Crystal  Space group  Functional  Real part of the dielectric constant at a wavelength of 633 nm  Imaginary relative permittivity (2nk) at 633 nm
CuAgGa2  No. 160  DFT-r2SCAN  -22  18
Sc6Ge2SiSe3  No. 12  DFT-r2SCAN  3.5  14
Sc2Mg2Ag2AuIn  No. 115  DFT-r2SCAN  -4.7  10
Sc6Ru5Sn  Immm  DFT-r2SCAN  0.11  15
PtAuGa2  C2/m  DFT-r2SCAN  -9.0  14
Sc3RhO  No. 140  DFT-r2SCAN  5.2  10
BaSr2LaPd  P4/mmm  DFT-r2SCAN  -4.7  11
CoGa2Al6  No. 189  DFT-r2SCAN  -4.7  47
La2AgGa7  No. 99  DFT-r2SCAN  -5.0  27
ScMg2Zn3  No. 123  DFT-r2SCAN  -9.2  18
ZrRh6Ge3P  P-6m2  DFT-r2SCAN  8.6  22
Y4MgAgAl2  No. 166  DFT-r2SCAN  -0.69  21
TaVRhIr  I-4m2  DFT-r2SCAN  7.0  28
CaY2Pd9  No. 123  DFT-r2SCAN  9.8  13
PtZn2Al  No. 59  DFT-r2SCAN  -1.6  17
W3MnB4  Pmm2  DFT-r2SCAN  -0.63  23
ScMg15  No. 187  DFT-r2SCAN  -24  14
SrLaI4  C2/c  r2SCAN+rVV10  3.5  1.7
Sr2Zn2Ga  No. 15  DFT-r2SCAN  -9.3  15
Ni9Ga2Te  P4/mmm  DFT-r2SCAN  -13  27
ZrH2Cl3  No. 194  r2SCAN+rVV10  1.8  0.14
β-iron monoboride  -  DFT-r2SCAN  -0.07  23
Pt8As  No. 139  DFT-r2SCAN  -21  37
Sc2Pd3Au3  No. 155  DFT-r2SCAN  5.2  22